According to r²SCAN, HfRh5P (P4/mmm) has a formation enthalpy of -0.79 eV per atom.